Computed values

hydroxylated α-cristobalite SiO₂(101) (single silanols, 4.9 OH/nm²), reaction O-Nb(OEt)4* + H2O → O-Nb(OH)(OEt)3* + EtOH (co-reactant's ligand exchange; following O-H* + Nb(OEt)5 → O-Nb(OEt)4* + EtOH; the grafted Nb is bonded to one O and one OH of the surface), periodic cell with a 1.63 nm² cross section
functional: transition-state theory on HSE06-D3(BJ)//r2SCAN+rVV10
remark: r2SCAN+rVV10 missed its lab check on barriers; the products lie above the transition state
base-10 logarithm of the forward reaction rate constant (s⁻¹) from the adsorbed complex at 100 °C: 10.2
base-10 logarithm of the forward reaction rate constant (s⁻¹) from the adsorbed complex at 200 °C: 10.6
base-10 logarithm of the forward reaction rate constant (s⁻¹) from the adsorbed complex at 300 °C: 11.0
base-10 logarithm of the forward reaction rate constant (s⁻¹) from the adsorbed complex at 400 °C: 11.2

β-Si₃N₄(0001) with 6.0 × 10¹⁴ F/cm² and 6.0 × 10¹⁴ NH/cm², etch step (*N)SiF3 + HF(g) + NH3(g) → *NH + NH3(g) + SiF4(g) (HF breaking the last Si-N back bond, with NH3 as the proton's relay; once the site has reacted with 2 HF), periodic slab with a lateral area of 1.50 nm²
functional: transition-state theory on HSE06-D3(BJ)//r2SCAN+rVV10 with a CCSD(T) cluster correction
remark: r2SCAN+rVV10 missed its lab check on barriers; this method's largest rise lies between other states
log₁₀ k (s⁻¹) for the step from an intermediate at 25 °C: -4.8
log₁₀ k (s⁻¹) for the step from an intermediate at 250 °C: 2.8
log₁₀ k (s⁻¹) for the step from an intermediate at 600 °C: 6.9

clean 2-layer Ge/Si(001)-2×1, reaction SiH4(g) → SiH3* + H* (dissociative adsorption) at the two atoms of one dimer (bare Ge and bare Ge), 2.36 nm² slab cell
functional: transition-state theory on HSE06-D3(BJ)//r2SCAN+rVV10
remark: r2SCAN+rVV10 missed its lab check on barriers
log10 of the surface reaction rate constant in s⁻¹, starting from the adsorbed state, at 800 °C: 8.3
log10 of the surface reaction rate constant in s⁻¹, starting from the adsorbed state, at 1000 °C: 8.9

α-phase Al₂O₃(0001) surface after hydroxylation, with an areal density of bridging OH of 15.3 nm⁻², reaction O-H* + Sb(NMe2)3 → O-Sb(NMe2)2* + HNMe2 (first ligand exchange), 1.37 nm² slab cell
functional: transition-state theory on ωB97M-V//r2SCAN+rVV10
remark: r2SCAN+rVV10 missed its lab check on barriers
log10 of the surface reaction rate constant in s⁻¹, starting from the adsorbed state, at 100 °C: 1.0
log10 of the surface reaction rate constant in s⁻¹, starting from the adsorbed state, at 200 °C: 3.2
log10 of the surface reaction rate constant in s⁻¹, starting from the adsorbed state, at 300 °C: 4.7
log10 of the surface reaction rate constant in s⁻¹, starting from the adsorbed state, at 400 °C: 5.7

otherwise H-terminated Ge(001)-(2×1), reaction CH2CH(CH3)2* → H* + CH2C(CH3)2(g) (β-hydride elimination; the group's β H atom goes to the Ge atom that bore the alkyl) at the two atoms of one dimer (Ge-CH2CH(CH3)2 and Ge-H), 2.56 nm² slab cell
functional: transition-state theory on HSE06-D3(BJ)//r2SCAN+rVV10 with a ωB97M-V cluster correction
remark: not checked against measurements
log10 of the rate constant in s⁻¹ at 300 °C: -13.9
log10 of the rate constant in s⁻¹ at 400 °C: -9.8
log10 of the rate constant in s⁻¹ at 500 °C: -6.7